First-principles data

Task: estimate the DFT-PBEsol result for Si-site Sn (SnSi) in ZnSiO<sub>3</sub> (zinc metasilicate) [Ibam, No. 72] (site fraction 1/12).
Answer: substitution energy 4.83 eV

Q: What does DFT-r2SCAN give for In substituting for Ir in Ba4IrO6 [R-3c] (1 in 4)?
A: The substitution energy is -2.18 eV.

Q: What does DFT (LDA) give for Si-site Al (AlSi) (site 2 of 2) in Mg<sub>3</sub>Y<sub>2</sub>Si<sub>3</sub>N<sub>8</sub> [Pm, No. 6] (site fraction 1/6) (remark: doubtful: it includes the strain energy of another functional's geometry)?
A: The substitution energy is 1.39 eV.

Task: estimate the DFT (LDA) result for Al-site Cd (CdAl) (site 3 of 4) in GaAl<sub>2</sub>N<sub>2</sub>As [P3m1, No. 156] (site fraction 1/16) (remark: doubtful: it includes the strain energy of another functional's geometry).
Answer: substitution energy 2.18 eV

Task: estimate the DFT-r2SCAN result for Hf-site Ti (TiHf) in Hf<sub>2</sub>Ge [I4/mcm, No. 140] (site fraction 1/16).
Answer: substitution energy 0.30 eV

Task: estimate the DFT (LDA) result for Se-site P (PSe) (site 2 of 2) in ordered HgS<sub>0.25</sub>Se<sub>0.75</sub> [Pmn2<sub>1</sub>, No. 31] (site fraction 1/12) (remark: doubtful: it includes the strain energy of another functional's geometry).
Answer: substitution energy 1.17 eV

Q: What does DFT-HSE06 give for Nb-site Ta (Ta<sub>Nb</sub>) (next to 4 Nb and 12 V) in Nb<sub>3</sub>V<sub>8</sub>Mo [P3m1, No. 156] (site fraction 1/9)?
A: The substitution energy is -0.28 eV.

Q: What does DFT-r2SCAN give for Si substituting for N in pyrite-type GeN2 [Pa-3] (1 in 16)?
A: The substitution energy is 4.34 eV.